Simulation summary

atomic H adsorbate on the Si termination of CoSi2(111) after preadsorption of CO to a surface density of 3.6 per nm², in-plane cell area 1.12 nm² by rev-vdW-DF2 (remark: this method missed its lab check on clean surfaces) -> formation energy relative to H2(g) -0.17 eV, ΔΔE_ads vs. clean surface (positive = weaker binding) 0.18 eV